DFT results

Q: What does DFT-HSE06 give for a (101) slab of Hf4FeGa (No. 124) (8.3 Å film) (remark: doubtful: it includes the strain energy of another functional's geometry)?
A: The surface energy is 2.02 J/m2.